DFT results

crystal	system	theory	remark	work function shift relative to the uncoated surface, from the vacuum potential step in the absence of band bending [eV]
4H-SiC(0001), with one OH on each top Si atom	ordered monolayer of the silanetriol C11H24O3Si (O-H* + R-Si(OH)3 → O-Si(OH)2R* + H2O, R = undec-10-enyl), 3.49 molecules per nm², 2 per cell	BEEF-vdW on rev-vdW-DF2 geometries	this kind of calculation missed its lab check; on the hexagonally stacked one of this polytype's two terraces; such changes were mostly too negative; the silanes aren't cross-linked; the uncoated slab has two close forms, which differ in work function	1.04